First-principles data

Formula; Space group; System; Method; Remark; Result
AuGaTe2; I-42d; interstitial H; r2SCAN+rVV10; in a cell of 8 atoms, may include the filling of a band; binding energy of a single interstitial H atom -1.06 eV
C2MoTi; P63/mmc, No. 194; H_i; r²SCAN; -; "binding energy of a single interstitial H atom -1.33 eV; relaxation volume of one H interstitial 2.3 Å3; change in the cell's net magnetic moment due to a single hydrogen interstitial 0.00 μ_B"
oP10-B4Cr; -; H_i; r²SCAN; -; "binding energy of a single interstitial H atom -1.73 eV; relaxation volume of one H interstitial 2.5 Å3; change in the cell's net magnetic moment due to a single hydrogen interstitial 0.00 μ_B"
BeCu; Pm-3m, No. 221; H_i; r²SCAN; -; "binding energy of a single interstitial H atom -0.98 eV; relaxation volume of one H interstitial 3.3 Å3; change in the cell's net magnetic moment due to a single hydrogen interstitial 0.00 μ_B"
C2HfW; P63/mmc, No. 194; H_i; r²SCAN; -; "binding energy of a single interstitial H atom -1.86 eV; relaxation volume of one H interstitial 2.3 Å3; change in the cell's net magnetic moment due to a single hydrogen interstitial 0.00 μ_B"
Mo3Si8Ta; P4/mmm, No. 123; H_i; r²SCAN; -; "binding energy of a single interstitial H atom -0.82 eV; relaxation volume of one H interstitial 2.5 Å3; change in the cell's net magnetic moment due to a single hydrogen interstitial 0.00 μ_B"
Ir3P2SiZr3; Pnma, No. 62; H_i; r²SCAN; -; "binding energy of a single interstitial H atom -0.13 eV; relaxation volume of one H interstitial 1.6 Å3; change in the cell's net magnetic moment due to a single hydrogen interstitial 0.00 μ_B"
N7Ta6W; P-6, No. 174; H_i; r²SCAN; -; "binding energy of a single interstitial H atom -1.54 eV; relaxation volume of one H interstitial 2.8 Å3; change in the cell's net magnetic moment due to a single hydrogen interstitial 0.00 μ_B"
Al3CoNi2Si4; I4/mmm, No. 139; H_i; r²SCAN; in a cell of 20 atoms; "binding energy of a single interstitial H atom -0.71 eV; relaxation volume of one H interstitial 3.3 Å3"
AlBe3N3; P63/mmc, No. 194; H_i; r²SCAN; -; binding energy of a single interstitial H atom -3.63 eV
IrRu3Se2Te6; R-3, No. 148; H_i; r²SCAN; -; "binding energy of a single interstitial H atom -0.29 eV; relaxation volume of one H interstitial 4.9 Å3; change in the cell's net magnetic moment due to a single hydrogen interstitial 0.00 μ_B"
Zr2Ni2InSb; P-4m2; interstitial H; LDA; -; "binding energy of a single interstitial H atom 0.08 eV; relaxation volume of one H interstitial 2.3 Å3; change in the cell's net magnetic moment due to a single hydrogen interstitial 0.00 μ_B"